Q: What does DFT-r2SCAN give for NaS2Sc in Fd-3m, cubic?
A: The magnetization M is 0.00 Bohr magnetons per atom.

Task: estimate the DFT-HSE06 result for C4K2N4Pd in P-1, triclinic.
Answer: static dielectric constant ε0 3.7

Q: What does r2SCAN+rVV10 give for Br3Sc in R-3, rhombohedral?
A: The volume is 29.9 Å³ per atom.

Task: estimate the r2SCAN+rVV10 result for LiNa2O4P in I-4, tetragonal.
Answer: static dielectric constant ε0 8.7

Q: What does DFT-r2SCAN give for GeMgZn in F-43m, cubic?
A: The r2SCAN electron-phonon resistivity at 300 K in the lowest-resistivity direction is 20.05 micro-ohm cm, the resistivity anisotropy ρ_max/ρ_min (r2SCAN) is 1, the phonon contribution to the resistivity at 77 K (Ziman formula, r2SCAN meta-GGA) is 3.34 micro-ohm cm, the temperature coefficient of resistivity (TCR) due to electron-phonon scattering at 300 K, calculated with r2SCAN is 0.36 % per K, the τ_Drude (300 K, r2SCAN) is 18.0 fs and the intraband plasma energy at the r2SCAN level is 3.68 eV.

Task: estimate the Boltzmann equation in r2SCAN result for GaN3Sr3 in P63/m, hexagonal.
Answer: directionally averaged lattice contribution to the thermal conductivity at 300 K (DFT, r2SCAN) 5.2 W m⁻¹ K⁻¹

Q: What does r2SCAN+rVV10 give for ClInK in P4/nmm, tetragonal?
A: The magnetization M is 0.00 Bohr magnetons per atom.

Q: What does derived from G₀W₀@r2SCAN give for SeTe2 in C2, monoclinic?
A: The theoretical QP gap at the G0W0 level is 0.83 eV.

Q: What does DFT-r2SCAN give for AgBiO6Ti2 in I4mm, tetragonal?
A: The volume is 12.7 Å³ per atom.

Task: estimate the DFT-r2SCAN result for ThNF in R-3m (temperature: 300).
Answer: 4ph scattering rate Γ_4ph normalised by the total rate for heat-carrying modes at 300 K (BTE with r2SCAN force constants) 4 % and thermal-conductivity-weighted median phonon mean free path at 300 K from r2SCAN BTE calculations 37.2 nm

Q: What does DFT-r2SCAN give for S3Si2Zn3 in R3m, rhombohedral?
A: The volume is 20.1 Å³ per atom.

Task: estimate the r2SCAN, harmonic result for PbHfF6 in Cmme.
Answer: softest optical mode frequency at the Γ point (r2SCAN, negative for an unstable mode) -29 cm-1, highest zone-centre mode frequency from r²SCAN, neglecting LO–TO splitting 568 cm-1, ω_min at cell-doubling q-points (r2SCAN, negative if imaginary) 37 cm-1, frequency of the leading phonon instability in r²SCAN (negative, 0 if no mode is unstable) -29 cm-1 and highest phonon frequency calculated with r2SCAN 575 cm-1